{"formula": "transition state of the gas-phase abstraction Nb((CH3)3CN)(N(CH3)2)3 + H → Nb((CH3)3CN)(CH3NCH2)(N(CH3)2)2 + H2", "case": "on the doublet potential energy surface", "xc": "ωB97X-D3(BJ)", "magnitude of the imaginary frequency [cm-1]": 1091, "total Hirshfeld charge on the first reactant's atoms [e]": 0.07, "net spin population on the first reactant's atoms": 0.48}